{"compound": "NbPt", "space_group": "P4/mmm, no. 123", "method": "DFT (r2SCAN)", "near-Fermi-level density of states (DOS, window half-width ≈ 0.4 eV) [states/eV per atom]": 0.582}
{"compound": "MgScPdNi", "space_group": "F-43m, no. 216", "method": "r2SCAN+rVV10", "near-Fermi-level density of states (DOS, window half-width ≈ 0.4 eV) [states/eV per atom]": 0.588}
{"compound": "V5Se4", "space_group": "I4/m, no. 87", "system": "hafnium substitutional on vanadium (Hf_{V}) (12-fold site), substitution level 1/15", "method": "hybrid DFT (HSE06)", "remark": "doubtful: a missing or small moment may come from starting with too little spin, or none", "near-Fermi-level density of states (DOS, window half-width ≈ 0.4 eV) [states/eV per atom]": 0.413}
{"compound": "tantalum digermanide", "space_group": "Fmmm, no. 69", "method": "SCAN+rVV10", "near-Fermi-level density of states (DOS, window half-width ≈ 0.4 eV) [states/eV per atom]": 0.271}
{"compound": "WCr2", "space_group": "Fd-3m", "system": "Ti substituting for Cr, 1 in 16", "method": "DFT (r2SCAN)", "near-Fermi-level density of states (DOS, window half-width ≈ 0.4 eV) [states/eV per atom]": 1.152}
{"compound": "Nb2Mo2AlC3", "space_group": "P6_3/mmc, no. 194", "system": "tungsten substitutional on molybdenum (WMo), 25% W substitution", "method": "TASK", "near-Fermi-level density of states (DOS, window half-width ≈ 0.4 eV) [states/eV per atom]": 0.416}
{"compound": "ThSi2-type YSi2", "space_group": "I41/amd", "method": "optB88-vdW", "near-Fermi-level density of states (DOS, window half-width ≈ 0.4 eV) [states/eV per atom]": 0.440}
{"compound": "Zr3TaSi2", "space_group": "Fmm2", "method": "r2SCAN+SOC", "near-Fermi-level density of states (DOS, window half-width ≈ 0.4 eV) [states/eV per atom]": 0.430}
{"compound": "TiRh3", "space_group": "Pm-3m", "system": "Y substituting for Ti, 25% Y", "method": "DFT (PBEsol)", "near-Fermi-level density of states (DOS, window half-width ≈ 0.4 eV) [states/eV per atom]": 0.926}
{"compound": "Sr2MnPt3Si4", "space_group": "P-4m2, no. 115", "method": "optB86b-vdW", "near-Fermi-level density of states (DOS, window half-width ≈ 0.4 eV) [states/eV per atom]": 0.552, "electron spin polarization in an energy window around EF [%]": -6.06, "largest local magnetic moment (spin contribution) [μB]": 2.785}
{"compound": "RuRh7Pt4", "space_group": "P-3m1, no. 164", "method": "TPSS", "near-Fermi-level density of states (DOS, window half-width ≈ 0.4 eV) [states/eV per atom]": 1.445}
{"compound": "MgLa2Co2", "space_group": "P4/mbm, no. 127", "system": "aluminum substitutional on cobalt (AlCo), substitution level 1/12", "method": "optB88-vdW", "near-Fermi-level density of states (DOS, window half-width ≈ 0.4 eV) [states/eV per atom]": 1.229, "electron spin polarization in an energy window around EF [%]": -33.04, "cell spin magnetic moment [μB]": 5.417, "largest local magnetic moment (spin contribution) [μB]": 0.857}